DFT results

| formula | symmetry | system | measured | method | remark | surface energy per unit area [J m-2] |
|---|---|---|---|---|---|---|
| (131)-oriented MnPd4H surface | No. 65 | - | - | DFT-r2SCAN | - | 1.47 |
| TiNbAsSe | Pmc21 | (011) surface | - | DFT-PBEsol | - | 1.19 |
| (101)-oriented TcMn2Os surface | No. 123 | - | - | DFT-r2SCAN | - | 2.84 |
| (103)-oriented Y3SiH4 surface | No. 123 | - | - | DFT-r2SCAN | - | 1.20 |
| (001)-oriented AlPO4 surface | No. 84 | - | - | DFT-r2SCAN | perhaps lowered by a distortion | 0.78 |
| (110)-oriented Ca2Si surface | No. 225 | - | - | DFT-r2SCAN | - | 0.73 |
| ThFe2 | P63/mmc | (10-10) surface | - | DFT-r2SCAN | - | 1.35 |
| (211)-oriented Tl2Sn2S3 surface | No. 199 | - | - | r²SCAN+rVV10 | - | 0.31 |
| Cr2S3 | R-3c | (0001) surface | - | DFT-r2SCAN | - | 0.31 |
| (100)-oriented beta-LiAsSe2 surface | - | - | - | DFT-r2SCAN | may be polar | 0.19 |
| (001)-oriented Rh2O3(II)-type Fe2O3 surface | No. 60 | - | Fe2O3 (R-3c): mean surface energy = 1.35 J/m² (300 K) | r²SCAN+U | - | 1.48 |
| (100)-oriented CdTeO2F2 surface | No. 109 | - | - | DFT-r2SCAN | - | 0.28 |
| (101)-oriented Ag2ZnSn surface | No. 123 | - | - | r²SCAN+rVV10 | perhaps lowered by a distortion | 0.78 |
| (120)-oriented Rb4Pd2O(AsO4)2 surface | No. 84 | - | - | r²SCAN+rVV10 | perhaps lowered by a distortion | 0.31 |
| (023)-oriented MgSb2S4 surface | No. 36 | - | - | r²SCAN+rVV10 | - | 0.34 |
| GeTc2O6 | P-31m | (11-22) surface | - | DFT-r2SCAN | - | 1.43 |
| CaSc3O5 | Cmcm | (012) surface | - | DFT-r2SCAN | - | 1.32 |
| (21-30)-oriented Zr2Mn3Ge surface | No. 194 | - | - | DFT-r2SCAN | - | 1.81 |
| Mg6Sb3P | Ia-3 | (110) surface | - | r²SCAN+rVV10 | - | 0.65 |
| (110)-oriented BaGeAs2 surface | No. 122 | - | - | DFT-r2SCAN | - | 0.43 |
| (11-23)-oriented HfTiFe3Ga surface | No. 160 | - | - | DFT-r2SCAN | - | 2.29 |
| (101)-oriented Cd3Se2S surface | No. 9 | - | - | r²SCAN+rVV10 | - | 0.51 |
| (001)-oriented Fe3Co4 surface | No. 139 | - | - | DFT-r2SCAN | - | 2.79 |
| (100)-oriented chalcopyrite ZnGeSb2 surface | - | - | - | DFT-r2SCAN | - | 0.63 |
| (103)-oriented SrMn2SiAs surface | No. 107 | - | - | DFT-r2SCAN | - | 0.82 |
| (103)-oriented K18VAs5S24 surface | No. 81 | - | - | DFT-r2SCAN | - | 0.24 |
| CNCl | Pmmn | (110) surface | - | r²SCAN+rVV10 | - | 0.10 |
| (100)-oriented Li2AuBi surface | No. 62 | - | - | r²SCAN+D4 | - | 0.51 |
| (20-1)-oriented B2S3 surface | No. 8 | - | - | DFT-r2SCAN | - | 0.03 |
| (103)-oriented BaCdO2 surface | No. 122 | - | - | DFT-r2SCAN | - | 0.71 |
| (103)-oriented Co2Rh surface | No. 62 | - | - | DFT-r2SCAN | - | 2.16 |
| (010)-oriented orthorhombic LiGaS2 surface | - | - | - | DFT-r2SCAN | - | 0.53 |